Computed values

Within MACE-MPA-0 (machine-learned potential), Na4ZrSnSe6 (P1) is found to have an E$_{f}$ of -1.00 eV atom⁻¹.

TiMo (C2/m) was studied in PET-OMat-S (machine-learned potential), where its E$_{f}$ equals -0.08 eV atom⁻¹.

Within r2SCAN+rVV10, ordered Mg$_{0.5}$Cd$_{0.5}$SnO$_{3}$ (R3) (remark: doubtful: it includes the strain energy of another functional's geometry) is found to have an E$_{f}$ of -2.10 eV atom⁻¹.

InSn (C2/m) was studied in SevenNet-l3i5 (machine-learned potential), where its E$_{f}$ equals 0.02 eV atom⁻¹.

Within PBE, Ti$_{3}$Nb$_{3}$Al$_{2}$C$_{4}$ (P3m1) (remark: doubtful: it includes the strain energy of another functional's geometry) is found to have an E$_{f}$ of -0.74 eV atom⁻¹.

PtNiGe$_{2}$ (Pmn2$_{1}$) was studied in WC (remark: doubtful: it includes the strain energy of another functional's geometry), where its E$_{f}$ equals -0.42 eV atom⁻¹.

2H-GaCuO2 (P63/mmc) was studied in r2SCAN+D3(BJ)-ATM, where its E$_{f}$ equals -1.52 eV atom⁻¹.

Within RPBE, Ba3ZrSn2O9 (P-3m1) (remark: doubtful: it includes the strain energy of another functional's geometry) is found to have an E$_{f}$ of -2.33 eV atom⁻¹.

Within LDA, WMoS2Se2 (Cm) (remark: doubtful: it includes the strain energy of another functional's geometry) is found to have an E$_{f}$ of -0.85 eV atom⁻¹.

GaPO4 (C2221) was studied in TPSS (remark: doubtful: it includes the strain energy of another functional's geometry), where its E$_{f}$ equals -2.15 eV atom⁻¹. Measurements on GaPO4 (trigonal, P3121) find a formation enthalpy of -1413 kJ/mol.

Within SevenNet-l3i5 (machine-learned potential), Hf$_{2}$CoNi$_{3}$Si$_{4}$ (C222) is found to have an E$_{f}$ of -0.77 eV atom⁻¹.

V$_{2}$NbB$_{3}$ (P$\bar{3}$m1) was studied in PBE, where its E$_{f}$ equals -0.46 eV atom⁻¹.

Within PBEsol, BaSr3Si4N8 (Cm) is found to have an E$_{f}$ of -1.31 eV atom⁻¹.

Ni2Ge3 (P-3m1) was studied in WC (remark: doubtful: it includes the strain energy of another functional's geometry), where its E$_{f}$ equals -0.06 eV atom⁻¹.

lithium aluminum disulfide (I$\bar{4}$2d) was studied in r2SCAN (remark: doubtful: it includes the strain energy of another functional's geometry), where its E$_{f}$ equals -1.49 eV atom⁻¹.

Within PBEsol, Fe$_{3}$Co$_{2}$Ir$_{2}$In (Pmmm) is found to have an E$_{f}$ of 0.09 eV atom⁻¹.

Sc3GaO6 (R3) was studied in SevenNet-0+D3(BJ) (machine-learned potential), where its E$_{f}$ equals -3.21 eV atom⁻¹.

Within PBE+D3(BJ), a two-dimensional structure of CuSn$_{3}$O$_{4}$ (Pmm2) (layer number N = 1) is found to have an E$_{f}$ of -0.97 eV atom⁻¹.

Within PET-OMAD-S (machine-learned potential), Sn$_{3}$GeSi$_{2}$ (Imm2) is found to have an E$_{f}$ of 0.11 eV atom⁻¹.

Within PBE, AgLiS (Cmcm) is found to have an E$_{f}$ of -0.66 eV atom⁻¹.

Within RPBE, LaYSc$_{2}$O$_{6}$ (R3) (remark: doubtful: it includes the strain energy of another functional's geometry) is found to have an E$_{f}$ of -3.22 eV atom⁻¹.

Within PBE, CuNiS2 (P3m1) (remark: doubtful: it includes the strain energy of another functional's geometry) is found to have an E$_{f}$ of -0.19 eV atom⁻¹.

Within LDA, a sheet of 2H-TaS2 (P63/mmc) (1 layer) is found to have an E$_{f}$ of -1.18 eV atom⁻¹.

Within WC, ordered Sn$_{0.75}$Ge$_{0.25}$O$_{2}$ (P2/m) (remark: doubtful: it includes the strain energy of another functional's geometry) is found to have an E$_{f}$ of -1.72 eV atom⁻¹.

Within PET-OMat-S+D3(BJ) (machine-learned potential), a two-dimensional structure of ordered SnS$_{1.5}$Se$_{0.5}$ (Pmn2$_{1}$) (layer number N = 1) is found to have an E$_{f}$ of -0.42 eV atom⁻¹.

Na2CoFeF6 (C2/m) was studied in PBE, where its E$_{f}$ equals -2.18 eV atom⁻¹.

Within PBE, VW (Cmmm) is found to have an E$_{f}$ of -0.06 eV atom⁻¹.

Within PBEsol, Rb$_{2}$AgInBr$_{6}$ (Fm$\bar{3}$m) is found to have an E$_{f}$ of -1.24 eV atom⁻¹.

Within PBE, a sheet of Sc6Se3Te4S2 (remark: doubtful: it includes the strain energy of another functional's geometry) is found to have an E$_{f}$ of -1.50 eV atom⁻¹.

Within SevenNet-0 (machine-learned potential), Mg$_{3}$In$_{2}$SiO$_{8}$ (Cm) is found to have an E$_{f}$ of -2.30 eV atom⁻¹.

Ti$_{5}$Al (P$\bar{6}$2m) was studied in MACE-MPA-0 (machine-learned potential), where its E$_{f}$ equals -0.16 eV atom⁻¹.

ZrSnN$_{2}$Cl$_{2}$ (C2/m) was studied in PBE (remark: doubtful: it includes the strain energy of another functional's geometry), where its E$_{f}$ equals -0.96 eV atom⁻¹.